At the SevenNet-l3i5 (machine-learned potential) level, Ca2SF2 in P-3m1, #164 shows a Voigt–Reuss–Hill shear modulus of 34.29 GPa, an E_VRH of 86.56 GPa, an elastic constant C11 of 98.92 GPa, an elastic constant C12 of 37.32 GPa, an elastic constant C13 of 41.86 GPa and an elastic constant C33 of 106.3 GPa.
According to PET-MAD-S 1.6 (machine-learned potential), TiZrSi2Se2 in P4mm, #99 has a Voigt–Reuss–Hill shear modulus of 63.39 GPa, an E_VRH of 151.9 GPa, an elastic constant C11 of 211.2 GPa, an elastic constant C12 of 68.79 GPa, an elastic constant C13 of 62.83 GPa and an elastic constant C33 of 70.76 GPa.